First-principles data

Calculations on Al5GaAs4Sb2 [Cm] with r²SCAN yield a mean distance from Al to its 4 nearest neighbours of 2.528 Å and a mean distance from Ga to its 4 nearest neighbours of 2.543 Å.